First-principles data

formula  system  functional  remark  result
amorphous In-Ga-Zn oxide (In:Ga:Zn = 2:1:3)  O atom (bonded to 3 In and 1 Zn; 2.89 Å from the defect) at interstitial H (charge -1; as a hydroxyl; nearest metals Zn at 2.5 Å, Zn at 2.5 Å, Zn at 2.6 Å, In at 2.7 Å and In at 2.7 Å)  HSE06 on r2SCAN geometries  such values missed their lab check; a learned potential made the glass; metals trap two of the electrons, and in HSE06 such forms are almost never as stable as charge +1; includes a lasting rearrangement of the glass  quadrupole coupling C_Q of ¹⁷O 3.66 MHz
reduced-density amorphous InGaZnO4 (ρ = 4.75 g cm⁻³)  O atom (bonded to 1 In, 1 Ga and 2 Zn at 1.90 to 2.48 Å), undefected host, quenched structure no. 2  r2SCAN with semicore states  such values missed their lab check; a learned potential made the glass  quadrupole coupling C_Q of ¹⁷O 2.97 MHz
amorphous multicomponent oxide with In, Ga and Zn cations in a mole ratio of 4:2:3  O atom (bonded to 3 In at 2.03 to 2.10 Å), undefected host, quenched structure no. 4  LAK on r2SCAN geometries  such values missed their lab check; a learned potential made the glass  quadrupole coupling C_Q of ¹⁷O 4.91 MHz
a-In2O3  O atom (bonded to 3 In; to 4 In without the defect; 2.74 Å from the defect) at an O vacancy (charge +2; the missing O was bonded to 3 In; nearest metals In at 2.5 Å, In at 2.7 Å, In at 2.8 Å, In at 2.9 Å and In at 3.6 Å)  LAK on r2SCAN geometries  such values missed their lab check; a learned potential made the glass  quadrupole coupling C_Q of ¹⁷O 4.78 MHz
amorphous In-Ga-O with In:Ga = 3:1  O atom (bonded to 3 In; 3.82 Å from the defect) at interstitial H (charge -1; as a hydroxyl; nearest metals In at 2.6 Å, Ga at 2.6 Å, In at 2.8 Å, In at 2.8 Å and In at 3.1 Å)  LAK on r2SCAN geometries  such values missed their lab check; a learned potential made the glass; it may ionize in a larger cell; metals trap two of the electrons, and in HSE06 such forms are almost never as stable as charge +1; includes a lasting rearrangement of the glass  quadrupole coupling C_Q of ¹⁷O 2.40 MHz
amorphous Ga2O3  O atom (bonded to 4 Ga at 1.97 to 2.24 Å), defect-free, quenched sample 2  HSE06 on r2SCAN geometries  such values missed their lab check; a learned potential made the glass  quadrupole coupling C_Q of ¹⁷O 3.13 MHz
amorphous Ga-Zn oxide (Ga:Zn = 1:5)  O atom (bonded to 4 Zn at 1.92 to 2.03 Å), defect-free, quenched sample 1  r2SCAN meta-GGA  such values missed their lab check; a learned potential made the glass  quadrupole coupling C_Q of ¹⁷O 1.56 MHz; field-gradient asymmetry η 0.23
amorphous In-Ga-Zn oxide (In:Ga:Zn = 10:1:1)  O atom (bonded to 3 In; to 4 In without the defect; 3.74 Å from the defect) at interstitial H (charge +1; as a hydroxyl; nearest metals In at 2.6 Å, In at 2.6 Å, Ga at 2.7 Å, In at 3.1 Å and Zn at 3.2 Å)  r2SCAN meta-GGA  such values missed their lab check; a learned potential made the glass; the sign means little, as η is near 1  quadrupole coupling C_Q of ¹⁷O 4.49 MHz; field-gradient asymmetry η 0.91
amorphous multicomponent oxide with In, Ga and Zn cations in a mole ratio of 1:1:2  O atom (bonded to 1 In, 1 Ga and 2 Zn at 1.85 to 2.27 Å), undefected host, quenched structure no. 2  r2SCAN with semicore states  such values missed their lab check; a learned potential made the glass  quadrupole coupling C_Q of ¹⁷O 3.07 MHz
amorphous multicomponent oxide with In, Ga and Zn cations in a mole ratio of 5:1:6  O atom (bonded to 2 In and 1 Zn; 3.41 Å from the defect) at interstitial H (charge -1; as a hydroxyl; nearest metals Zn at 2.3 Å, Zn at 2.4 Å, In at 2.7 Å, In at 2.7 Å and In at 3.1 Å)  HSE06 on r2SCAN geometries  such values missed their lab check; a learned potential made the glass; metals trap two of the electrons, and in HSE06 such forms are almost never as stable as charge +1; includes a lasting rearrangement of the glass  quadrupole coupling C_Q of ¹⁷O 3.18 MHz
amorphous multicomponent oxide with In, Ga and Zn cations in a mole ratio of 2:1:2  O atom (bonded to 2 In and 1 Ga; 3.63 Å from the defect) at interstitial H (charge +1; as a hydroxyl; nearest metals Zn at 2.5 Å, Zn at 2.6 Å, In at 2.8 Å, Zn at 2.9 Å and Zn at 3.0 Å)  r2SCAN meta-GGA  such values missed their lab check; a learned potential made the glass  quadrupole coupling C_Q of ¹⁷O 5.37 MHz; field-gradient asymmetry η 0.78
amorphous In-Zn oxide (In:Zn = 5:1)  O atom (bonded to 3 In; 2.87 Å from the defect) at an O vacancy holding two H (charge +2; as one H on metal and a hydroxyl; the missing O was bonded to 4 In and 1 Zn; nearest metals Zn at 2.0 Å, In at 2.3 Å, In at 2.6 Å, In at 2.7 Å and In at 2.8 Å)  r2SCAN meta-GGA  such values missed their lab check; a learned potential made the glass  quadrupole coupling C_Q of ¹⁷O 5.19 MHz; field-gradient asymmetry η 0.23
amorphous Ga-Zn oxide (Ga:Zn = 2:1)  O atom (bonded to 2 Ga and 1 Zn at 1.83 to 1.94 Å), defect-free, quenched sample 2  r2SCAN with semicore states  such values missed their lab check; a learned potential made the glass  quadrupole coupling C_Q of ¹⁷O 2.96 MHz
amorphous multicomponent oxide with In, Ga and Zn cations in a mole ratio of 3:1:2  O atom (bonded to 1 In, 1 Ga and 1 Zn at 1.83 to 2.07 Å), undefected host, quenched structure no. 1  HSE06 on r2SCAN geometries  such values missed their lab check; a learned potential made the glass  quadrupole coupling C_Q of ¹⁷O 5.17 MHz
amorphous multicomponent oxide with In, Ga and Zn cations in a mole ratio of 2:1:1  O atom (bonded to 2 In and 1 Ga; 3.19 Å from the defect) at interstitial H (charge -1; as H on metal; nearest metals In at 1.9 Å, In at 2.0 Å, Ga at 3.2 Å, Ga at 3.3 Å and In at 3.3 Å)  HSE06 on r2SCAN geometries  such values missed their lab check; a learned potential made the glass; usually not the lowest form at this charge  quadrupole coupling C_Q of ¹⁷O 6.20 MHz
amorphous In-Zn-O with In:Zn = 1:5  O atom (bonded to 4 Zn; 3.00 Å from the defect) at an O vacancy (charge 0; the missing O was bonded to 4 Zn; nearest metals Zn at 1.5 Å, Zn at 1.8 Å, Zn at 2.0 Å, Zn at 2.4 Å and Zn at 3.2 Å)  LAK on r2SCAN geometries  such values missed their lab check; a learned potential made the glass  quadrupole coupling C_Q of ¹⁷O 2.11 MHz
amorphous In-Ga-O with In:Ga = 1:1  O atom (bonded to 1 In and 2 Ga; 3.09 Å from the defect) at interstitial H (charge +1; as a hydroxyl; nearest metals Ga at 2.4 Å, In at 2.7 Å, Ga at 2.8 Å, In at 2.9 Å and In at 3.1 Å)  LAK on r2SCAN geometries  such values missed their lab check; a learned potential made the glass; includes a lasting rearrangement of the glass  quadrupole coupling C_Q of ¹⁷O 5.19 MHz
amorphous In-Zn-O with In:Zn = 1:1  O atom (bonded to 3 In; 3.77 Å from the defect) at an O vacancy (charge 0; the missing O was bonded to 4 In; nearest metals In at 1.7 Å, In at 2.2 Å, In at 2.3 Å, In at 2.6 Å and Zn at 3.1 Å)  HSE06 on r2SCAN geometries  such values missed their lab check; a learned potential made the glass; includes a lasting rearrangement of the glass  quadrupole coupling C_Q of ¹⁷O 5.80 MHz
amorphous multicomponent oxide with In, Ga and Zn cations in a mole ratio of 4:1:1  O atom (bonded to 4 In; 3.37 Å from the defect) at an O vacancy (charge 0; the missing O was bonded to 3 In and 1 Zn; nearest metals Zn at 1.9 Å, In at 2.0 Å, In at 2.1 Å, In at 2.3 Å and In at 3.7 Å)  HSE06 on r2SCAN geometries  such values missed their lab check; a learned potential made the glass; it may ionize in a larger cell  quadrupole coupling C_Q of ¹⁷O -3.25 MHz
amorphous In-Zn-O with In:Zn = 1:3  O atom (bonded to 4 Zn; 2.83 Å from the defect) at an O vacancy holding one H (charge -1; as H on metal; the missing O was bonded to 1 In and 3 Zn; nearest metals Zn at 1.5 Å, Zn at 1.8 Å, In at 2.0 Å, Zn at 2.5 Å and Zn at 3.1 Å)  HSE06 on r2SCAN geometries  such values missed their lab check; a learned potential made the glass; it may ionize in a larger cell; metals trap two of the electrons, and in HSE06 such forms are almost never as stable as charge +1  quadrupole coupling C_Q of ¹⁷O -1.35 MHz
amorphous In-Ga-Zn oxide (In:Ga:Zn = 3:1:1)  O atom (bonded to 2 In, 1 Ga and 1 Zn; 3.62 Å from the defect) at interstitial H (charge +1; as a hydroxyl; nearest metals In at 2.4 Å, In at 2.8 Å, Zn at 2.8 Å, In at 2.8 Å and In at 2.9 Å)  HSE06 on r2SCAN geometries  such values missed their lab check; a learned potential made the glass; the sign means little, as η is near 1  quadrupole coupling C_Q of ¹⁷O 1.41 MHz
amorphous multicomponent oxide with In, Ga and Zn cations in a mole ratio of 1:1:4  O atom (bonded to 4 Zn; 3.36 Å from the defect) at an O vacancy holding two H (charge 0; as two H on metals; the missing O was bonded to 4 Zn; nearest metals Zn at 1.9 Å, Zn at 2.0 Å, Zn at 2.1 Å, Zn at 2.1 Å and Zn at 3.7 Å)  r2SCAN meta-GGA  such values missed their lab check; a learned potential made the glass; includes a lasting rearrangement of the glass  quadrupole coupling C_Q of ¹⁷O 3.15 MHz; field-gradient asymmetry η 0.43
amorphous multicomponent oxide with In, Ga and Zn cations in a mole ratio of 1:2:1  O atom (bonded to 1 In and 2 Ga at 1.85 to 2.23 Å) (the lower in coupling of 2 such), undefected host, quenched structure no. 1  r2SCAN with semicore states  such values missed their lab check; a learned potential made the glass  quadrupole coupling C_Q of ¹⁷O 4.50 MHz
amorphous In-Ga-Zn oxide (In:Ga:Zn = 2:3:1)  O atom (bonded to 1 In, 2 Ga and 1 Zn; to 1 In and 3 Ga without the defect; 2.59 Å from the defect) at an O vacancy holding one H (charge -1; as H on metal; the missing O was bonded to 1 In, 2 Ga and 1 Zn; nearest metals Zn at 1.5 Å, Ga at 1.8 Å, Ga at 2.1 Å, Zn at 2.6 Å and In at 3.6 Å)  LAK on r2SCAN geometries  such values missed their lab check; a learned potential made the glass; metals trap two of the electrons, and in HSE06 such forms are almost never as stable as charge +1; the sign means little, as η is near 1  quadrupole coupling C_Q of ¹⁷O 4.03 MHz